compound & space group & case & functional & remark & result \\
\hline
LiCa2FeN2 & P42/mnm & interstitial H & r2SCAN & - & E$_b$ of one added H atom 0.09 eV; effective volume of one added hydrogen atom 1.3 Å3; change in the cell's net magnetic moment due to a single hydrogen interstitial 1 Bohr magnetons \\
Sr4Ti3O10 & I4/mmm & interstitial H & r2SCAN & may include the filling of a band & E$_b$ of one added H atom -0.93 eV \\
L12 Al$_3$Sc & - & H$_\text{i}$ defect & r2SCAN & - & E$_b$ of one added H atom -0.74 eV; effective volume of one added hydrogen atom 2.6 Å3; change in the cell's net magnetic moment due to a single hydrogen interstitial 0.00 Bohr magnetons \\
Zr6O & P-31m & interstitial H & r2SCAN & - & E$_b$ of one added H atom 0.72 eV; effective volume of one added hydrogen atom 2.9 Å3; change in the cell's net magnetic moment due to a single hydrogen interstitial 0.00 Bohr magnetons \\